Computed values

## SrBi2Se4 (space group R-3m, No. 166)
HSE06+D3 results
net magnetic moment μ: 0.00 μB/atom

## MnAl2Si (space group P6_3/mmc, No. 194)
r2SCAN results
net magnetic moment μ: 0.00 μB/atom

## EuAlF5 (space group Immm, No. 71)
r2SCAN results
remark: the magnetic order is undecided
net magnetic moment μ: 1.00 μB/atom

## Pb4SnTe5 (space group R-3m, No. 166)
r²SCAN+rVV10 results
net magnetic moment μ: 0.00 μB/atom